Q: What does ωB97M-V/SMD//B3LYP-D4 give for the second intermediate in the aqueous cleavage of the In-O bond of In(OH)2(H2O)-OSi(OH)3 (a cluster model of a silicate of In) by HCl (3 further explicit waters, etchant at 1 mol/L, its parts already together, a path on which the metal first binds the new group; at this point: with the bond whole and a new group other than water on the metal)?
A: The Wiberg bond index of the In–O bond to the leaving group is 0.23, the central In atomic charge (IAO) is 1.45 e, the charge of the departing O atom in the intrinsic atomic orbital basis is -0.88 e and the Wiberg bond order of the new In–Cl bond is 0.64.

Task: estimate the ωB97M-V/SMD//B3LYP-D4 result for the first transition state in the aqueous cleavage of the In-O bond of In(OH)2(H2O)-OIn(OH)2(H2O) (a cluster model of In2O3) by H2SO4 (3 further explicit waters, etchant at 1 mol/L, its parts already together, a path on which the metal first binds the new group; at this point: In-O forms).
Answer: WBI(In–O, forming) 0.13